epsilon-Fe3Ge, Ru_Ge, 1 out of 6 | PBEsol (remark: doubtful) | density of states within about 0.4 eV of the Fermi level 1.056 states/eV per atom | spin polarisation near the Fermi level -2.12 % | net spin moment of the cell 32.89 μB | largest spin moment on one atom 2.062 μB
WIr2Co [Amm2], neutral W-on-Ir antisite (site 3 of 3), 32-atom cell | PBEsol | density of states within about 0.4 eV of the Fermi level 0.710 states/eV per atom | spin polarisation near the Fermi level 0.35 % | largest spin moment on one atom 0.499 μB
CoRuPt2Ni6Al6 [Imm2] | HSE06 | density of states within about 0.4 eV of the Fermi level 0.303 states/eV per atom | energy of mixing from CoPtNi3Al3 and RuPtNi3Al3 in the Amm2 structure -2.937 meV/atom
Mg4La2NiAu [Amm2], neutral Mg vacancy (next to 1 Au, 5 La, 4 Mg and 2 Ni), 32-atom cell | vdW-DF3-opt1 | density of states within about 0.4 eV of the Fermi level 0.678 states/eV per atom
CaMgAu5 intermetallic [I-4m2] | HSE12s | density of states within about 0.4 eV of the Fermi level 0.303 states/eV per atom
NbRuRhPt intermetallic [Pmmm], neutral Va_Rh, 32-atom host supercell | r²SCAN | density of states within about 0.4 eV of the Fermi level 0.629 states/eV per atom
Mg2TiRh4In intermetallic [P4/mmm], Sn_In, 1 out of 4 | HSE06 | density of states within about 0.4 eV of the Fermi level 0.186 states/eV per atom
MnPt4Pd3 intermetallic [C2/m] | HSE06 | density of states within about 0.4 eV of the Fermi level 0.571 states/eV per atom | spin polarisation near the Fermi level -22.77 % | largest spin moment on one atom 4.299 μB
SrPtCuGa2 [P4/nmm], Zn substituting for Ga (5-fold site), 25% Zn | WC | density of states within about 0.4 eV of the Fermi level 0.455 states/eV per atom
Pd2BaPSb [Fmmm], As_P, 1 out of 6 | LDA | density of states within about 0.4 eV of the Fermi level 0.439 states/eV per atom
ScRhNiZn intermetallic [F-43m], Pd_Ni, 1 out of 8 | rev-vdW-DF2 | density of states within about 0.4 eV of the Fermi level 0.473 states/eV per atom
lanthanum iridium nickel phosphide La2Ir3NiP4 [P-4m2], neutral Va_Ir (5-fold site), 40-atom host supercell | r²SCAN | density of states within about 0.4 eV of the Fermi level 0.457 states/eV per atom
molybdenum nitride MoN [P6_3/mmc] | LDA | density of states within about 0.4 eV of the Fermi level 0.435 states/eV per atom
TaMo15 intermetallic [Pm-3m] | SOGGA | density of states within about 0.4 eV of the Fermi level 0.610 states/eV per atom
barium europium iron oxide BaEuFe2O5 [P4/mmm], neutral O_i, 36-atom host supercell | r²SCAN (remark: not the ground state) | density of states within about 0.4 eV of the Fermi level 0.496 states/eV per atom | spin polarisation near the Fermi level -0.88 % | net spin moment of the cell 61.46 μB | largest spin moment on one atom 6.352 μB
magnesium nickel gold nitride MgNi2AuN [P4/mmm], As_N, x_As = 16.7% | PBEsol | density of states within about 0.4 eV of the Fermi level 0.598 states/eV per atom
MgRhIn2 [Cmcm], neutral N interstitial, 24-atom cell | optB88-vdW | density of states within about 0.4 eV of the Fermi level 0.380 states/eV per atom
Ta2FeB2 [P4/mbm], neutral B vacancy, 30-atom cell | HSE12s | density of states within about 0.4 eV of the Fermi level 0.240 states/eV per atom | spin polarisation near the Fermi level -0.75 % | net spin moment of the cell 14.09 μB | largest spin moment on one atom 3.147 μB
HfPdZn4 intermetallic [P4/mmm], neutral Va_Zn (13-fold site), 24-atom host supercell | r²SCAN | density of states within about 0.4 eV of the Fermi level 0.478 states/eV per atom
PuPd2 [Fd-3m] | LDA | density of states within about 0.4 eV of the Fermi level 2.304 states/eV per atom | spin polarisation near the Fermi level 79.69 % | largest spin moment on one atom 5.133 μB
Zr2Al3 intermetallic [Fdd2], In_Al (10-fold site), 1 out of 18 | HSE06 | density of states within about 0.4 eV of the Fermi level 0.415 states/eV per atom
Pt2SSe2Te [Pm], neutral Va_Se (site 4 of 4), 24-atom host supercell | r²SCAN+D3(BJ) | density of states within about 0.4 eV of the Fermi level 0.310 states/eV per atom
Mg3Zr2Ga3 intermetallic [Pmmm], Ag_Mg (site 1 of 3), 1 out of 12 | LDA | density of states within about 0.4 eV of the Fermi level 0.356 states/eV per atom
NbCrNi14 intermetallic [P4/mmm], neutral Va_Ni (site 3 of 5), 32-atom host supercell | PBEsol | density of states within about 0.4 eV of the Fermi level 1.481 states/eV per atom | spin polarisation near the Fermi level -14.06 % | net spin moment of the cell 7.804 μB | largest spin moment on one atom 1.249 μB
nickel zirconium germanide Ni2ZrGe2 [I4/mmm], Si_Ge, 1 out of 10 | BEEF-vdW | density of states within about 0.4 eV of the Fermi level 0.642 states/eV per atom
Mo2V2Se7Te [Cm], neutral Se vacancy (site 6 of 7), 24-atom cell | rVV10 | density of states within about 0.4 eV of the Fermi level 0.330 states/eV per atom | net spin moment of the cell 0.037 μB | largest spin moment on one atom 0.414 μB
WMoIrRh intermetallic [Pmmm] | HSE06 | density of states within about 0.4 eV of the Fermi level 0.387 states/eV per atom
Ca2MnPt4Ga3 intermetallic [P-4m2], neutral Ga_Pt (site 1 of 3), 30-atom host supercell | r²SCAN | density of states within about 0.4 eV of the Fermi level 0.422 states/eV per atom | spin polarisation near the Fermi level -7.10 % | net spin moment of the cell 13.22 μB | largest spin moment on one atom 4.125 μB
strontium scandium antimonide SrScSb [I4/mmm], neutral Sb_Sc, 30-atom host supercell | r²SCAN | density of states within about 0.4 eV of the Fermi level 0.727 states/eV per atom
calcium nickel gold nitride Ca2NiAuN [P4/mmm] | PBEsol | density of states within about 0.4 eV of the Fermi level 0.484 states/eV per atom
PdAl2 intermetallic [Fm-3m], Pb_Al, x_Pb = 12.5% | LDA (remark: doubtful) | density of states within about 0.4 eV of the Fermi level 0.382 states/eV per atom
ordered Sr0.125Ca0.875 [Fm-3m] | HSE12 | density of states within about 0.4 eV of the Fermi level 0.857 states/eV per atom